DFT results

| formula | space group | system | theory | remark | result | observed |
|---|---|---|---|---|---|---|
| MoCrRuB2 | Pnnm | - | DFT-PBE | - | largest spin moment on one atom 0.000 μB | - |
| CO$_2$ phase I | - | at 0.5 GPa | rev-vdW-DF2 | - | electron effective mass 0.73 m_e | - |
| TaNbMn | Imma | spins alternating (100) planes | DFT-PBEsol | - | volume 15.4 Å³/atom | - |
| CrZn$_{12}$ | Im$\bar{3}$ | on the lattice of CrAl12 | DFT-PBEsol | - | density of states within about 0.4 eV of the Fermi level 0.416 states/eV per atom; spin polarisation near the Fermi level 2.10 %; largest spin moment on one atom 2.894 μB | - |
| SrCd2Bi2 | P-3m1 | - | DFT-PBEsol | - | volume 31.6 Å³/atom | - |
| AlPGeS | P3m1 | - | HSE06+D3 | - | theoretical band gap 1.72 eV | - |
| HfVSe$_2$Te$_2$ | Cm | - | MS-PBEl | - | magnetic moment 0.23 μB/atom | - |
| NbTi$_2$SiC$_4$ | P3m1 | - | SCAN | - | density of states within about 0.2 eV of the Fermi level 0.440 states/eV per atom | - |
| ZnNbVO6 | Cm | -2% uniaxial strain along [100] | rSCAN | - | theoretical band gap 2.74 eV | - |
| Co$_2$AlCu | P4mm | - | DFT-HSE06 | - | magnetic moment 0.88 μB/atom | - |
| C$_8$H$_9$BrN$_2$O$_3$ | P$\bar{1}$ | - | rVV10 | - | formation energy -0.40 eV/atom | - |
| Ti$_5$Te$_4$ | I4/m | +1.6% biaxial strain in the (100) plane | DFT-r2SCAN | - | lattice constant c 3.817 Å; density 6.283 g/cm³; mean distance to the nearest neighbour 2.805 Å; shortest distance from Ti to its first shell of neighbours 2.784 Å; longest distance from Ti to its first shell of neighbours 3.001 Å; strain normal to the (100) plane -1.726 % | unstrained Ti5Te4 (Ti5Te4 type, I4/m): a = 10.16, c = 3.77 Å |
| Co$_3$CuAl$_2$ | P3m1 | at 1.5 GPa | DFT-r2SCAN | - | magnetic moment 0.80 μB/atom | - |
| Mo$_4$Nb | I4/m | - | PET-OMat-S (machine-learned potential) | without LO-TO splitting | highest zone-center phonon 257 cm-1 | - |
| YScTe$_4$ | C2 | - | mBEEF | doubtful: it includes the strain energy of another functional's geometry | energy relative to the C2/c order 3.710 meV/atom | - |
| AgCd$_5$ | P4/mmm | - | PET-OMAD-S (machine-learned potential) | - | lowest optical phonon at the zone centre (negative if imaginary) 24.14 cm⁻¹ | - |
| TaCo$_2$ | Fd$\bar{3}$m | +1.5% biaxial strain in the (001) plane | PBEsol+SOC | - | density of states within about 0.2 eV of the Fermi level 1.425 states/eV per atom; largest spin moment on one atom 0.313 μB; largest orbital moment on one atom, in size 0.026 μB | - |
| TiW$_2$NiSi$_4$ | Pm | - | DFT-PBEsol | - | volume 13.5 Å³/atom | - |
| CoNi2InSb | P-6m2 | -0.75% uniaxial strain along [1-100] | DFT-PBEsol | - | density of states within about 0.2 eV of the Fermi level 0.881 states/eV per atom; energy relative to the unstrained cell 0.382 meV/atom; uniaxial stress, positive in tension -1.085 GPa | - |
| NbRuCoPt | Pmmm | +3% biaxial strain in the (001) plane, other dimensions held | DFT-PBEsol | - | density of states within about 0.2 eV of the Fermi level 0.876 states/eV per atom; mean Fermi velocity 3.288 10⁵ m/s; energy relative to the unstrained cell 45.08 meV/atom; mean in-plane stress, positive in tension 16.60 GPa | - |
| HfSn$_2$SSe$_5$ | P3m1 | -1.5% uniaxial strain along [1-100] | HSE06+D3 | - | theoretical smallest direct gap 1.699 eV; hole mass (harmonic mean over directions) 0.472 m_e; energy relative to the unstrained cell 1.714 meV/atom; uniaxial stress, positive in tension -1.706 GPa | - |
| Y$_5$NiSe$_4$ | I4/m | +1.6% biaxial strain in the (001) plane | r2SCAN+rVV10 | - | density of states within about 0.2 eV of the Fermi level 0.703 states/eV per atom; energy relative to the unstrained cell 6.510 meV/atom; mean in-plane stress, positive in tension 2.570 GPa | - |
| C8H10N2O3 | Cc | at 2 GPa | DD-r2SCANH | - | theoretical band gap 4.77 eV | - |
| Nb2GaC MAX phase | P63/mmc | -1% uniaxial strain along [0001] | r2SCAN+SOC | - | density of states within about 0.2 eV of the Fermi level 0.427 states/eV per atom; energy relative to the unstrained cell 0.914 meV/atom; uniaxial stress, positive in tension -1.970 GPa | - |